Simulation summary

With DFT-r2SCAN, we obtain for oxygen atom at a regular site near the amorphous HfO$_{2}$/amorphous In$_{2}$O$_{3}$ interface (2.6 Å into the amorphous In2O3 from interface 2, total charge +1, reaction: O-H → H on another O, sought towards the channel's middle) (remark: one path at one site in one model; not checked against measurements) an activation barrier in the forward direction of 0.11 eV.

With r²SCAN+rVV10, we obtain for the reaction Si-O + NH3 → Si-NH2 + H-O of one molecule with one Si-O bond in amorphous Si$_{28}$B$_{6}$P$_{4}$O$_{75}$ (BPSG, 3 B : 2 P : 14 Si) (at a typical Si–O–Si linkage of 150°, breaking bond 1.61 Å, target Si bonded to 4 O, leaving O to 2 Si) (remark: this method missed its lab check on reaction energies; the glass is a bond-switching model) a Gibbs free energy of reaction at 25 °C with each gas at 1 bar of 1.39 eV, a Gibbs free energy of reaction at 400 °C with each gas at 1 bar of 1.98 eV and a Gibbs free energy of reaction at 900 °C with each gas at 1 bar of 2.70 eV.

With HSE06 on r²SCAN+rVV10 geometries, we obtain for a suspended 6-cation-layer-thick TiO$_{2}$ membrane cut parallel to the (112) plane of anatase (I41/amd) (peroxide-type oxygen adsorption on both sides, 1 O per side per 29 Å² cell) (remark: not checked against measurements) a surface energy γ (mean of both faces, relative to the crystal and free O2 at 0 K) of 1.18 J m-2, a reaction energy per O added to the bare film as a peroxide from O$_{2}$ (negative if favourable) of 0.564 eV, an absolute electrostatic potential energy difference between the vacuum regions on either side of the slab of 0.01 eV and an IP − IP_bare (each from the bulk valence band edge and averaged over both faces) of 0.11 eV.

Calculations on a P4mm BaTiO$_{3}$(001) ferroelectric capacitor with MoO$_{2}$-terminated SrMoO$_{3}$(001) top and bottom electrodes in short circuit (17 cation planes thick, ending in BaO, cubic perovskite SrMoO3 strained to fit the film, abrupt single-domain model, planes counted from the interface that the polarization points away from) with r²SCAN+rVV10 (remark: not checked against measurements) yield a polar cation–anion off-centring along the film normal in cation layer 13 of 0.07 Å, a polar cation–anion off-centring along the film normal in cation layer 14 of 0.08 Å, a polar cation–anion off-centring along the film normal in cation layer 15 of 0.04 Å, a polar cation–anion off-centring along the film normal in cation layer 16 of 0.03 Å and a polar cation–anion off-centring along the film normal in cation layer 17 of -0.01 Å.